Simulation summary

According to rev-vdW-DF2, the band of the O-H stretch of weakly hydrogen-bonded OH bonded to Si (the higher in wavenumber of 2 such; 2 modes per cell) at the reacting site before the step O-SiMe3* + MoO2Cl2 → O-MoO2Cl* + SiMe3Cl (earlier: SiMe3(NMe2) binds at O-H and loses NMe2 as HNMe2) on (101) surface of α-cristobalite SiO2 with 4.9 Q³ silanols/nm² (1.6 nm² supercell) has an average length of the stretching bonds of 0.977 Å.